First-principles data

Si(110) with a single hydrogen atom chemisorbed on each first-layer silicon atom, etch step (*Si)SiF3 + HF(g) + HF(g) → *SiH + HF(g) + SiF4(g) (HF breaking the last Si-Si back bond, with a second HF as the proton's relay; once the site has reacted with 2 HF), supercell cross-section 1.25 nm²
functional: HSE06-D3(BJ)//r2SCAN+rVV10
remark: r2SCAN+rVV10 missed its lab check on barriers; may include the relief of strain in an etched pit
reverse barrier from an intermediate: 4.29 eV